Task: estimate the r2SCAN+D3(BJ) result for C10H6Br2N2O4 [P-1, triclinic].
Answer: theoretical energy gap 1.53 eV

Task: estimate the TPSS result for TiNiGe [P-62m] (at 20 GPa).
Answer: DOS within ~0.2 eV of E_F 0.605 states/eV per atom

Q: What does TM give for In4Se3S2 [C2/m] (remark: doubtful: it includes the strain energy of another functional's geometry)?
A: The E_f is -0.54 eV per atom.

Task: estimate the GGA-PBEsol result for TaNb2W4Cu [R-3m] (remark: without LO-TO splitting).
Answer: top zone-centre optical mode 232 cm^-1

Task: estimate the r2SCAN meta-GGA result for Au3Ag4 [Immm, orthorhombic] (+1.5% uniaxial deformation along [100]).
Answer: a 2.947 Å, lattice constant b 4.083 Å, c-axis lattice parameter 20.30 Å, density 13.90 g/cm^3, mean nearest-neighbour distance 2.895 Å and minimum first-shell coordination distance d_min of Ag 2.889 Å

Task: estimate the optB86b-vdW result for AgAuCu2In8 [I4/mmm, tetragonal].
Answer: DOS within ~0.4 eV of E_F 0.360 states/eV per atom

Task: estimate the BEEF-vdW result for Y3Sc3Ga2N8 [R3m].
Answer: V/N 12.3 Å³ per atom

Task: estimate the r2SCAN meta-GGA result for PbCdF4 [P4/mmm] (at 5 GPa).
Answer: electron band mass 0.47 m0

Q: What does SG4 give for CuHg2AlSe4 [Cm] (+1% uniaxial strain along [001])?
A: The E_strained − E_unstrained is 0.321 meV per atom and the σ_uniaxial (tensile > 0) is 0.447 GPa.

Q: What does GGA-PBEsol give for Ge2SnS3 [P-3m1, trigonal]?
A: The bulk modulus K is 68 GPa.

Task: estimate the B3PW91 result for Ca4H6BrCl [C2/m, monoclinic] (+3% uniaxial deformation along [010]).
Answer: theoretical energy gap 3.05 eV

Task: estimate the r2SCAN meta-GGA result for PbTe [Pm-3m] (at 1.5 GPa).
Answer: a 3.943 Å, density 9.070 g/cm^3, mean nearest-neighbour distance 3.415 Å, minimum first-shell coordination distance d_min of Te 3.415 Å, maximum first-shell bond length around tellurium 3.415 Å and relative volume variation -3.345 %
As measured, PbTe (Fm-3m) at ambient pressure has a density of 8.16 g/cm³ (given as specific gravity).

Q: What does PET-OMAD-S (machine-learned potential) give for Au2Ag6P [Immm]?
A: The E_f is 0.05 eV per atom.

Task: estimate the HSE06 hybrid DFT result for Ga4Al3P4As3 [Imm2, orthorhombic].
Answer: E_f -0.58 eV per atom

Q: What does MACE-MPA-0 (machine-learned potential) give for CsNa2P [Fm-3m, cubic]?
A: The C11 is 41.12 GPa, the C12 is 15.03 GPa and the C44 is -4.17 GPa.

Task: estimate the r2SCAN meta-GGA result for UCu4Al8 [I4/mmm, tetragonal] (remark: doubtful: the cell isn't fully relaxed).
Answer: net magnetization 0.24 μB/atom